Calculated properties

| Formula | Case | Method | Remark | Initial-state ΔBE(Zn 1s) vs. the Zn mean in the defect-free film [eV] | Initial-state zinc 1s core-electron binding energy minus that of the same atom without the defect [eV] |
|---|---|---|---|---|---|
| InGaZnO$_4$ (amorphous, low density, 5.24 g/cm³) | Zn atom (bonded to 4 O; 2.44 Å from the defect) at an O vacancy (charge +2; the missing O was bonded to 1 In, 1 Ga and 1 Zn; nearest metals Ga at 2.1 Å, In at 2.4 Å, Zn at 2.4 Å, Zn at 2.8 Å and In at 3.2 Å) | r2SCAN | not checked against measurements; a learned potential made the glass; without the cell's charged background, about 0.2 eV higher per unit of positive charge; with the core hole its sign may differ | 0.31 | 0.52 |